{"formula": "monoclinic HfO2", "sg": "P21/c", "case": "(001) surface, 7.9 Å film", "xc": "DFT-PBE", "surface energy per unit area [J/m^2]": 1.28}
{"formula": "intermetallic Fe₄Ni", "case": "(001) film, ~7 Å thick, outermost Fe replaced by Mn", "xc": "DFT-PBEsol", "magnetic moment [μB/atom]": 1.21}
{"formula": "monoclinic ordered Si₀.₅Ge₀.₅", "sg": "Cm", "case": "Bi-on-Ge substitution (site 5 of 5), on 1 of 15 sublattice sites", "xc": "DFT-PBEsol", "lattice parameter a [angstrom]": 6.889, "b-axis length [angstrom]": 3.964, "unit cell dimension c [angstrom]": 16.25, "average nearest-neighbor distance at the 4-coordinate dopant site [angstrom]": 2.661, "volume change per atom [%]": 2.399}
{"formula": "(110) zinc-blende CdO surface", "case": "film thickness 5.5 Å", "measured": "CdO (Fm-3m): mean surface energy 0.5 J/m² (rough surface enthalpy from heat of dissolution of powder, heat of solution calorimetry)", "xc": "PET-OMAD-S (machine-learned potential)", "surface energy per unit area [J/m^2]": 0.86}
{"formula": "cubic ordered ThAs₀.₂₅P₀.₇₅", "sg": "Im3̄m", "case": "Sn-on-As substitution, on 1 of 4 sublattice sites", "xc": "AM05", "remark": "doubtful: it includes the strain energy of another functional's geometry", "substitution energy E_sub [eV]": 2.35}
{"formula": "(001) fcc Al surface", "case": "film thickness 18.1 Å", "measured": "Al (Fm-3m): mean surface energy 1.14 J/m² (in ultra high vacuum or helium)", "xc": "DFT-PBEsol", "surface energy per unit area [J/m^2]": 1.15}
{"formula": "Sc3MgC", "sg": "Pm-3m", "xc": "DFT-PBEsol", "theoretical band gap [eV]": 0.00}
{"formula": "Al3P2As", "sg": "Imm2", "case": "(010) surface, 17.6 Å film", "xc": "PBE+D3", "VBM depth below vacuum [eV]": 5.49}